First-principles data

Compound; Symmetry; Case; Theory; Remark; Result
Si(110) slab with H atoms on the remaining surface sites; -; band of the Si-Cl stretch of Cl bonded to Si (one mode per cell) at the reacting site before the step SiH2Cl* → SiH* + HCl(g) (at two bonded surface atoms (Ge-SiH2Cl and Ge-H)), lateral cell size 1.3 nm²; rev-vdW-DF2; not checked against measurements; surface-normal component of the infrared intensity per cell 29 km/mol
B-tantalum pentoxide; C2/c; Mo interstitial defect; G0W0 from r2SCAN + r2SCAN relaxation energies; "a lower state may be missing; less sure for a partly filled d or f shell; the host's gap is unsure; not converged with the cell's size; not checked against measurements"; (+/0) donor level above the valence band 3.60 eV